Task: estimate the r2SCAN + transition-state theory with r2SCAN vibrations result for a Nb_i center in niobium disilicide (NbSi2) [P6_222] (remark: this method missed its lab check on diffusion in compounds).
Answer: log₁₀ of the defect's own diffusivity parallel to c (cm²/s, not multiplied by defect concentration) at 300 °C -10.4